Computed values

SrB2S4 in P21/c by HSE06 with spin-orbit coupling where it matters, averaged at 300 K, over all directions -> average hole effective mass (HSE06) 1.57 mₑ
ordered In₀.₇₅Al₀.₂₅P in P4̄3m by HSE06 with spin-orbit coupling where it matters, averaged at 300 K, over all directions -> average hole effective mass (HSE06) 0.68 mₑ
InGa₂N₃ in Cmc2₁ by HSE06 with spin-orbit coupling where it matters, averaged at 300 K, over all directions -> average hole effective mass (HSE06) 1.43 mₑ
stannite CuZn₂GaSe₄ in I4̄2m by HSE06 with spin-orbit coupling where it matters, averaged at 300 K, over all directions -> average hole effective mass (HSE06) 0.66 mₑ